bare Si(100), with buckled dimers (p(2×2)), one impact of a neutral 25 eV Ar atom, incident at 75° from the normal, on a line that passes 0.90 Å from Si at the top and 1.96 Å from Si 0.7 Å below the top, slab at 0 K, depths below the host's highest atom, negative above it by r²SCAN molecular dynamics (remark: one trajectory, not a mean) → distance from the projectile to its nearest atom (at 152.1 fs) 3.85 Å
reaction Ni(CH2CHCH2)Cp(g) + 21 O3(g) → Ni(s) + 8 CO2(g) + 21 O2(g) + 5 H2O(g) by CCSD(T) with measured sublimation enthalpies → reaction enthalpy at 298 K -79.80 eV
zinc-blende gallium arsenide (space group F-43m), substitutional Pd on the Ga site (Pd<sub>Ga</sub>), charge 0, spin 3/2, about Td symmetry, nucleus: Pd with 4 As at 2.45 to 2.46 Å, part of the defect and with the most spin by PBEsol on HSE06 geometries (remark: transition-metal guests' couplings missed their lab check; the ground state is unsure; the orbital term is left out, and may be large) → isotropic ¹⁰⁵Pd hyperfine coupling a 11.7 MHz, axial ¹⁰⁵Pd hyperfine coupling b (A∥ = a + 2b) 0.00 MHz
α-cristobalite SiO2(101) with 4.9 single silanols per nm², band of the O-H stretch of hydrogen-bonded OH bonded to Si (the lower in wavenumber of 2 such; one mode per cell) at the reacting site after the step Hf-O-H* + GaMe3 → Hf-O-GaMe2* + CH4 (earlier: HfCl4 binds at O-H and loses Cl as HCl, then H2O replaces the grafted group's Cl with OH, releasing HCl (three times)), 1.6 nm² cell by rev-vdW-DF2 (remark: the product may have lower forms) → mean length of the stretching bonds 1.011 Å
clean AlN(11-20) slab, reaction AlCl3(g) → AlCl2* + Cl* (dissociative adsorption; AlCl2 goes to the N atom and Cl to the Al atom) at two bonded surface atoms (bare Al and bare N), 1.07 nm² cell by transition-state theory on HSE06-D3(BJ)//r²SCAN+rVV10 (remark: r2SCAN+rVV10 missed its lab check on barriers) → log10 of the rate of crossing the barrier in s⁻¹ (from the gas at 1 Torr, per free site, 1600 °C) 3.7, log10 of the rate constant of crossing the barrier in s⁻¹ (from the adsorbed state, 1100 °C) 2.1, log10 of the rate constant of crossing the barrier in s⁻¹ (from the adsorbed state, 1350 °C) 3.8, log10 of the rate constant of crossing the barrier in s⁻¹ (from the adsorbed state, 1600 °C) 5.0
amorphous InGaZnO4 (cooled at 3 K/ps), In atom (neighbours O at 2.05, 2.07, 2.18, 2.29 and 2.31 Å; nearest metal Ga at 3.11 Å; 2.08 Å from the defect) at an O vacancy holding one H (charge 0; as H on metal; the missing O was bonded to 1 In, 1 Ga and 2 Zn; nearest metals Ga at 2.0 Å, In at 2.1 Å, Zn at 2.1 Å, Ga at 2.9 Å and Zn at 3.3 Å) by DFT-r2SCAN (remark: a learned potential made the glass; this form is never the stable one in HSE06) → net s spin on the atom (in its PAW sphere) 0.023 electrons, net p spin on the atom (in its PAW sphere) 0.029 electrons, net d spin on the atom (in its PAW sphere) 0.017 electrons
HfF<sub>4</sub> in amorphous form, ligand transfer F* + In(CH3)3 → CH3* + InF(CH3)2, which hands CH3 to a top Hf atom (originally bonded to 6 F), 1.39 nm² cell by HSE06-D3(BJ)//r²SCAN+rVV10 (remark: not checked against measurements; one site of one small amorphous model) → adsorption energy before reaction (negative if bound) -1.15 eV, reaction energy (from the separated reactants to the separated products) 1.00 eV, reaction energy (from the separated reactants to the adsorbed products, before desorption) -1.26 eV, desorption energy of the gaseous product 2.26 eV
Ni replacing Al at the coincidence-site interface joining the (111) face of Al<sub>3</sub>Sc to a graphene bilayer, one solute atom per 0.87 nm², matched at 3:16 surface cells, rotated by 30°, graphene strained by 1.8% and 1.8% by r²SCAN+rVV10 (remark: the same calculation in r2SCAN missed its lab check; an idealized interface, with no sites tried inside the graphene) → Rice-Wang change in the work of separation per solute atom (negative if embrittling) (solute on the Al3Sc fracture surface) 0.04 eV, change in the work of separation per area (solute on the Al3Sc fracture surface) 0.01 J/m²